LAK on r2SCAN geometries gives an O atom (bonded to 1 In, 1 Ga and 2 Zn at 1.88 to 2.29 Å) in amorphous InGaZnO4 (cooled at 3 K/ps) (defect-free, quenched sample 3) (remark: such values missed their lab check; a learned potential made the glass) a quadrupole coupling C_Q of ¹⁷O of 3.57 MHz.